Fe1 Ga2 S4, isolated sheet by vdW-DF-cx => mean density of states in a window of roughly ±0.4 eV centred on EF 0.571 states/eV per atom, spin polarization near the Fermi level -49.93 %, maximum local spin moment 3.128 Bohr magnetons
B3 AlAs, (110) face, 6.1 Å film by GGA-PBE => mean nearest-neighbour distance 2.466 Å, film thickness (nucleus to nucleus) 4.502 Å, minimum distance between any two atoms 2.451 Å